We ran GGA-PBEsol on the Y_Mg× defect in MgY2N (#194) (supercell size: 32 atoms, reference: pure elements) and found that its E_form is 0.05 eV.
When a neutral Rh vacancy (12-fold site) in Rh3Ge2 (P-3m1) (30-atom cell, Ge-rich) is calculated with SG4 (remark: doubtful: it includes the strain energy of another functional's geometry), the E_form is 0.89 eV.
We ran HSE on the V_Hf× defect (6-fold site) in Hf4SiN3 (#194) (supercell size: 48 atoms, reference: pure elements) (remark: doubtful: it includes the strain energy of another functional's geometry) and found that its E_form is 1.72 eV.
We ran GGA-PBEsol on the V_Ge× defect (next to 1 C) in Ge7C (#215) (C-rich limit, 32-atom supercell) and found that its E_form is 1.94 eV.